Computed values

At the PBEsol level, ordered RbTe<sub>0.75</sub>Se<sub>0.25</sub> [Pm] shows a formation energy of -0.82 eV/atom.
At the SevenNet-l3i5 (machine-learned potential) level, Na<sub>3</sub>Tl<sub>3</sub>Ga<sub>2</sub>N<sub>6</sub> [P-6] shows a formation energy of 0.37 eV/atom.